{"compound": "gaseous [Zn(OSiMe3)2]2", "method": "PBE0-D3(BJ)", "min. d(Zn-O) (central atom–ligand) [Å]": 1.777, "largest Zn-O separation between central Zn and a ligand O [Å]": 1.949, "IAO charge on the central Zn [e]": 1.49, "q_Bader(Zn), central atom [e]": 1.32, "M···M distance (M = central atom) [Å]": 2.842}
{"compound": "La3Ni4Ga2", "space_group": "C2/m", "system": "r2SCAN structure, axes b < c < a", "method": "LAK", "resistivity scaling figure of merit ρλ (constant-λ approximation, from orientation-averaged σ) [×10⁻¹⁶ Ω m²]": 19.3}